Computed values

## the first intermediate in the aqueous cleavage of the Si-O bond of Si(OSiH3)F2-OSiH3 (a cluster model of SiO2) by water (helped by acetic acid), 3 further explicit waters, etchant at 1 mol/L, associative path; at this point: adduct
B3LYP-D4/C-PCM results
internuclear distance of the scissile Si–O bond to the leaving group: 1.659 Å

## the second transition state in the aqueous cleavage of the Si-O bond of Si(NH2)(OH)2-OSiH3 (a cluster model of silicon oxynitride) by OH⁻, 3 further explicit waters, etchant at 1 mol/L, associative path; at this point: Si-O breaks
B3LYP-D4/C-PCM results
internuclear distance of the scissile Si–O bond to the leaving group: 2.299 Å
imaginary frequency (absolute value): 180 1/cm

## fourth transition state in the aqueous cleavage of the Si-O bond of SiF3-OB(OH)2 (a cluster model of borosilicate glass) by water (helped by H3PO4), 3 further explicit waters, etchant at 1 mol/L, associative path; at this point: Si-O breaks
B3LYP-D4/C-PCM results
internuclear distance of the scissile Si–O bond to the leaving group: 2.184 Å
imaginary frequency (absolute value): 140 1/cm

## third transition state in the aqueous cleavage of the Si-O bond of Si(OH)2-O in the ring Si(OH)2O(Si(OH)2O)2 (a cluster model of strained SiO2) by acid hydrolysis with H3O⁺, 3 further explicit waters, etchant at 1 mol/L, associative path; at this point: Si-O breaks and H transfer
B3LYP-D4/C-PCM results
internuclear distance of the scissile Si–O bond to the leaving group: 2.261 Å
imaginary frequency (absolute value): 117 1/cm

## intermediate of the gas-phase ligand exchange Al(CH3CH(CH3)O)(CH3)2 + SiH2Cl2 → Al(CH3)2Cl + SiH2ClOCH(CH3)2, singlet state, off-pathway, with both old and new bonds present
ωB97X-D3(BJ) results
d(Si–O) for the bond formed by the reaction: 1.89 Å
Mayer bond order (MBO) of the Si–O bond created during the reaction: 0.58

## first saddle point along the reaction coordinate for Si–O cleavage by H₂PO₄⁻ in water (SiO₂ modeled as a Si(OH)₃-OSi(OH)₃ cluster), 3 further explicit waters, etchant at 1 mol/L, associative path; at this point: Si-O forms
B3LYP-D4/C-PCM results
internuclear distance of the scissile Si–O bond to the leaving group: 1.627 Å
imaginary frequency (absolute value): 146 1/cm
d(Si–O) of the forming bond: 2.210 Å
angle between the incoming and leaving groups at the reaction center: 86 °

## SiO₂ model cluster Si(OSiH₃)F₂-OSiH₃ at the first transition state of its silicon–oxygen bond cleavage by HF in aqueous medium, 6 further explicit waters, etchant at 1 mol/L, associative path; at this point: Si-F forms
B3LYP-D4/C-PCM results
internuclear distance of the scissile Si–O bond to the leaving group: 1.609 Å
imaginary frequency (absolute value): 116 1/cm
d(Si–F) of the forming bond: 2.386 Å
angle between the incoming and leaving groups at the reaction center: 80 °

## Si(OSiH₃)₂(SiH₃)-OSiH₃(aq), initial state, bond at the dash not yet attacked
B3LYP-D4/C-PCM results
internuclear distance of the scissile Si–O bond to the leaving group: 1.635 Å

## SiO₂ model cluster SiF₃-OSi(OH)F₂ at the second transition state of its silicon–oxygen bond scission by H₃PO₄ in aqueous medium, 3 further explicit waters, etchant at 1 mol/L, associative path; at this point: Si-O forms
B3LYP-D4/C-PCM results
internuclear distance of the scissile Si–O bond to the leaving group: 1.678 Å
imaginary frequency (absolute value): 44 1/cm
d(Si–O) of the forming bond: 2.862 Å
angle between the incoming and leaving groups at the reaction center: 79 °

## third transition state in the aqueous cleavage of the Si-O bond of Si(OH)3-OSi(OH)3 (a cluster model of SiO2) by H2O2 (keeping its O-O bond), 3 further explicit waters, etchant at 1 mol/L, associative path; at this point: Si-O breaks
B3LYP-D4/C-PCM results
internuclear distance of the scissile Si–O bond to the leaving group: 2.263 Å
imaginary frequency (absolute value): 133 1/cm

## intermediate in the aqueous cleavage of the Si-O bond of Si(CH2SiH3)(OH)2-OSiH3 (a cluster model of a low-k film or a silane's monolayer) by OH⁻, 3 further explicit waters, etchant at 1 mol/L, associative path; at this point: adduct
B3LYP-D4/C-PCM results
internuclear distance of the scissile Si–O bond to the leaving group: 1.786 Å

## product complex of the gas-phase reaction H2O + Si(OH)3(Si(OH)3) → SiH(OH)3 + Si(OH)4, singlet; second reactant: a molecular model of an oxygen vacancy, which is an Si-Si bond; surface modeled: silica
ωB97X-D3(BJ) results
d(Si–O) for the bond formed by the reaction: 1.65 Å
Mayer bond order (MBO) of the Si–O bond created during the reaction: 1.15

## product-complex minimum on the gas-phase potential energy surface for Si(OCH₃)₃(CH₂CH₂CH₃) + SiF(OSiH₃)₃ → SiF(OCH₃)₂(CH₂CH₂CH₃) + Si(OCH₃)(OSiH₃)₃, singlet; second reactant: a molecular model of a fluoride; surface modeled: silica
ωB97X-D3(BJ) results
silicon–oxygen distance for the bond that the reaction cleaves: 3.32 Å
Mayer bond order of the reaction's scissile Si–O bond: 0.00
silicon–fluorine distance for the bond that the reaction cleaves: 3.16 Å
Mayer bond order of the reaction's scissile Si–F bond: 0.00
d(Si–F) for the bond formed by the reaction: 1.62 Å
Mayer bond order (MBO) of the Si–F bond created during the reaction: 1.00

## the second intermediate in the aqueous cleavage of the Si-O bond of Si(OH)3-OSiH3 (a cluster model of SiO2) by HF, 3 further explicit waters, etchant at 1 mol/L, associative path; at this point: adduct
B3LYP-D4/C-PCM results
internuclear distance of the scissile Si–O bond to the leaving group: 1.880 Å
Si–F bond distance (new bond): 1.701 Å
entering group–reaction centre–leaving group bond angle: 178 °

## the first transition state in the aqueous cleavage of the Si-O bond of Si(OSiH3)3-OSiH3 (a cluster model of SiO2) by HF with H3O⁺, 3 further explicit waters, etchant at 1 mol/L, its parts already together, associative path; at this point: Si-F forms and 2 H transfers
B3LYP-D4/C-PCM results
internuclear distance of the scissile Si–O bond to the leaving group: 1.718 Å
imaginary frequency (absolute value): 187 1/cm
d(Si–F) of the forming bond: 2.125 Å
angle between the incoming and leaving groups at the reaction center: 179 °

## third transition state in the aqueous cleavage of the Si-O bond of Si(CH3)(OH)2-OSiH3 (a cluster model of a low-k organosilicate) by HF with H3O⁺, 3 further explicit waters, etchant at 1 mol/L, its parts already together, associative path; at this point: Si-O breaks and H transfer
B3LYP-D4/C-PCM results
internuclear distance of the scissile Si–O bond to the leaving group: 2.035 Å
imaginary frequency (absolute value): 318 1/cm

## TS3 for Si–O cleavage by HF in the SiO₂ cluster model Si(OH)₃-OSi(OSiH₃)₃ in aqueous solution, 3 further explicit waters, etchant at 1 mol/L, associative path; at this point: Si-O breaks and H transfer
B3LYP-D4/C-PCM results
internuclear distance of the scissile Si–O bond to the leaving group: 1.920 Å
imaginary frequency (absolute value): 557 1/cm

## intermediate in the aqueous cleavage of the Si-O bond of Si(OH)3-OB(OH)2 (a cluster model of borosilicate glass) by acid hydrolysis with H3O⁺, 3 further explicit waters, etchant at 1 mol/L, associative path; at this point: adduct
B3LYP-D4/C-PCM results
internuclear distance of the scissile Si–O bond to the leaving group: 2.018 Å

## second intermediate in the aqueous cleavage of the Si-O bond of Si(C2H5)(OH)2-OSiH3 (a cluster model of a low-k film or a silane's monolayer) by HF with H3O⁺, 3 further explicit waters, etchant at 1 mol/L, its parts already together, associative path; at this point: adduct
B3LYP-D4/C-PCM results
internuclear distance of the scissile Si–O bond to the leaving group: 1.943 Å
Si–F bond distance (new bond): 1.692 Å
entering group–reaction centre–leaving group bond angle: 170 °

## first transition state in the aqueous cleavage of the Si-O bond of Si(OH)-O at a corner of the cube Si8O12, whose other corners bear H (a cluster model of SiO2) by water, 3 further explicit waters, in pure water, associative path; at this point: Si-O forms
B3LYP-D4/C-PCM results
internuclear distance of the scissile Si–O bond to the leaving group: 1.635 Å
imaginary frequency (absolute value): 126 1/cm
d(Si–O) of the forming bond: 2.269 Å
angle between the incoming and leaving groups at the reaction center: 80 °

## eighth intermediate in the aqueous cleavage of the Si-O bond of Si(NH2)2(OH)-OSiH3 (a cluster model of silicon oxynitride) by water (helped by H3PO4), 3 further explicit waters, etchant at 1 mol/L, associative path; at this point: adduct
B3LYP-D4/C-PCM results
internuclear distance of the scissile Si–O bond to the leaving group: 1.922 Å

## second transition state in the aqueous cleavage of the Si-O bond of Si(NHSiH3)(OSiH3)(OH)-OSiH3 (a cluster model of silicon oxynitride) by OH⁻, 3 further explicit waters, etchant at 1 mol/L, associative path; at this point: Si-O breaks
B3LYP-D4/C-PCM results
internuclear distance of the scissile Si–O bond to the leaving group: 2.347 Å
imaginary frequency (absolute value): 140 1/cm

## Si(OH)F₂-OSi(OH)₃(aq), initial state, bond at the dash not yet attacked
B3LYP-D4/C-PCM results
internuclear distance of the scissile Si–O bond to the leaving group: 1.592 Å

## third transition state in the aqueous cleavage of the Si-O bond of Si(OSiH3)(OH)2-OSiH3 (a cluster model of SiO2) by water (helped by F⁻), 3 further explicit waters, etchant at 1 mol/L, associative path; at this point: H transfer
B3LYP-D4/C-PCM results
internuclear distance of the scissile Si–O bond to the leaving group: 1.868 Å
imaginary frequency (absolute value): 53 1/cm

## second transition state in the aqueous cleavage of the Si-O bond of Si(CH3)2(OH)-OSiH3 (a cluster model of a low-k organosilicate) by OH⁻, 3 further explicit waters, etchant at 1 mol/L, associative path; at this point: Si-O breaks
B3LYP-D4/C-PCM results
internuclear distance of the scissile Si–O bond to the leaving group: 2.297 Å
imaginary frequency (absolute value): 154 1/cm

## third intermediate in the aqueous cleavage of the Si-O bond of SiF3-OGe(OH)3 (a cluster model of SiGe's oxide) by water, 3 further explicit waters, in pure water, associative path; at this point: adduct
B3LYP-D4/C-PCM results
internuclear distance of the scissile Si–O bond to the leaving group: 1.839 Å

## first intermediate in the aqueous cleavage of the Si-O bond of SiF3-OAs(OH)2 (a cluster model of arsenic-doped oxide) by H3PO4, 3 further explicit waters, etchant at 1 mol/L, associative path; at this point: adduct
B3LYP-D4/C-PCM results
internuclear distance of the scissile Si–O bond to the leaving group: 1.647 Å

## fourth transition state in the aqueous cleavage of the Si-O bond of SiF-O at a corner of the cage Si4O6, whose other corners bear H (a cluster model of SiO2) by acid hydrolysis with H3O⁺, 3 further explicit waters, etchant at 1 mol/L, associative path; at this point: Si-O breaks
B3LYP-D4/C-PCM results
internuclear distance of the scissile Si–O bond to the leaving group: 2.476 Å
imaginary frequency (absolute value): 76 1/cm

## first intermediate in the aqueous cleavage of the Si-O bond of Si(OH)3-OH by water, 3 further explicit waters, in pure water, associative path; at this point: adduct
B3LYP-D4/C-PCM results
internuclear distance of the scissile Si–O bond to the leaving group: 1.714 Å

## the first transition state in the aqueous cleavage of the Si-O bond of Si(CH3)3-OSi(OH)3 (a cluster model of a silylated oxide or low-k film) by F⁻ with NH4⁺, 3 further explicit waters, etchant at 1 mol/L, its parts already together, associative path; at this point: Si-F forms
B3LYP-D4/C-PCM results
internuclear distance of the scissile Si–O bond to the leaving group: 1.792 Å
imaginary frequency (absolute value): 110 1/cm
d(Si–F) of the forming bond: 2.186 Å
angle between the incoming and leaving groups at the reaction center: 174 °

## transition state of the gas-phase reaction Al(CH3CH(CH3)O)(CH3)2 + Si(OH)3(Si(OH)3) → Al(Si(OH)3)(CH3)2 + Si(OH)3(OCH(CH3)2), singlet path, step 2 of 2; second reactant: a molecular model of an oxygen vacancy, which is an Si-Si bond; surface modeled: silica
ωB97X-D3(BJ) results
remark: another of the model's groups binds in the highest saddle, which may lie too low
d(Si–O) for the bond formed by the reaction: 1.69 Å
Mayer bond order (MBO) of the Si–O bond created during the reaction: 0.92

## second transition state in the aqueous cleavage of the Si-O bond of Si(OH)2-O in the ring Si(OH)2O(SiH2O)2 (a cluster model of strained SiO2) by water, 3 further explicit waters, in pure water, associative path; at this point: 2 H transfers
B3LYP-D4/C-PCM results
internuclear distance of the scissile Si–O bond to the leaving group: 1.679 Å
imaginary frequency (absolute value): 674 1/cm